Formula  Symmetry  Method  Result
(10-13)-oriented HfMoN2 surface  P63/mmc  r2SCAN  electron work function 3.5 eV
BaPt2In3  P6/mmm  r2SCAN  theoretical density 10.00 g/cc; energy relative to the most stable decomposition products 126 meV atom⁻¹; cohesive energy of the solid 4.07 eV atom⁻¹; DOS at E_F 0.62 per eV per atom
Gd3Ni2Ga9  Immm  r2SCAN  formation energy -0.6 eV atom⁻¹
(221)-oriented Ti3SnC4 surface  Pm-3m  r2SCAN  surface energy σ 1.5 J m⁻²
BaLa8CoSi6O26  P3  r2SCAN  average volume per atom 14 Å^3/atom
Co3Ga4(PO4)6  P-1  r2SCAN+U  lowest optical phonon frequency ω_opt(Γ) 103 1/cm
Pb3SnTe4  R-3m  r2SCAN+rVV10  net magnetization 0.0 Bohr magnetons per atom
(11-21)-oriented dimolybdenum carbide surface  P-31m  r2SCAN  ΔE_O* (r2SCAN) -1.97 eV; ΔE_N* (r2SCAN) -2.19 eV; difference in adsorption energies (N minus O) at the r²SCAN level -0.221 eV